Computed values

Q: What does GW (G0W0@LDA) give for HfSSe (P3m1, no. 156)?
A: The calculated band gap is 1.16 eV.

Q: What does DFT-HSE06 give for Ga$_{3}$Al$_{4}$As$_{7}$ (R3m, no. 160) (ordering with R3m symmetry, 29% of pairs unlike)?
A: The calculated band gap is 1.65 eV.

Q: What does rev-vdW-DF2 give for perovskite-type rubidium niobate (Amm2, no. 38) (uniaxial [001] strain of +2.4%)?
A: The calculated band gap is 2.48 eV.

Q: What does DFT-PBEsol give for Pb$_{2}$SbF (P4/mmm, no. 123)?
A: The calculated band gap is 0.00 eV.

Task: estimate the WC result for Sr$_{2}$RuO$_{2}$S$_{2}$ (I4/mmm, no. 139) (+0.75% (110) biaxial strain).
Answer: calculated band gap 0.00 eV

Task: estimate the GW (G0W0@PBE) result for strontium hydride bromide (P4/nmm, no. 129).
Answer: calculated band gap 5.63 eV

Q: What does DFT-PBE give for TaNbVN$_{3}$ (P-6, no. 174) (+1% (11-20) biaxial strain)?
A: The calculated band gap is 0.00 eV.

Q: What does DFT-PBEsol give for MgCoO$_{2}$ (R-3m, no. 166) (at 8 GPa)?
A: The calculated band gap is 0.00 eV.

Q: What does DFT-PBEsol give for ScAl$_{2}$N$_{3}$ (Immm, no. 71) (at the lattice parameters of GaAl$_{2}$N$_{3}$)?
A: The calculated band gap is 1.06 eV.

Task: estimate the WC result for Cs2NaFeF6 (Fm-3m).
Answer: calculated band gap 1.56 eV

Task: estimate the DFT-PBEsol result for orthorhombic perovskite barium titanate (+2.4% (001) biaxial strain).
Answer: calculated band gap 2.15 eV
As measured, BaTiO3 (P4mm) has a band gap of 3.3 eV (n-type).

Task: estimate the HSE06@PBE result for PbCdTe$_{2}$ (P3m1, no. 156) (remark: doubtful: differences from other cells or methods may come from unequal k-meshes, smearings or other settings).
Answer: calculated band gap 0.94 eV